isolated slab with 8 metal-atom layers built from bulk P21/c Hf0.5Zr0.5O2 in the (111) orientation, alternating Hf/Zr layers, coverage of 4 H2O per 49 Å² surface cell on each side; one-shot HSE06 on r2SCAN+rVV10 orbitals and geometries (remark: not checked against measurements; sensitive to the arrangement of H; the k-mesh can miss a band edge); IE (higher-E_vac face): 7.17 eV; ionisation energy on the lower-vacuum-level side: 7.03 eV; χ (face with higher E_vac): 1.66 eV; E_vac − E_CBM on the side where the vacuum level is lower: 1.53 eV; theoretical energy band gap (counting any surface states): 5.5 eV
isolated slab with 3 metal-atom layers built from bulk P21/c HfO2 in the (010) orientation, no adsorbates; one-shot HSE06 on r2SCAN+rVV10 orbitals and geometries (remark: not checked against measurements; it may have no barrier to the lower form; only metastable; the k-mesh can miss a band edge); ionisation energy (mean of both faces): 8.46 eV; electron affinity E_vac − E_C (avg. of both sides): 3.38 eV; theoretical energy band gap (counting any surface states): 5.1 eV
a free-standing (-101) film of 8 cation layers cut from monoclinic (P21/c) ZrO2, with 3 HCl taken up on each face per 35 Å² cell; one-shot HSE06 on r2SCAN+rVV10 orbitals and geometries (remark: not checked against measurements; sensitive to the arrangement of H; the k-mesh can miss a band edge); ionisation energy (mean of both faces): 8.59 eV; electron affinity E_vac − E_C (avg. of both sides): 3.85 eV; theoretical energy band gap (counting any surface states): 4.7 eV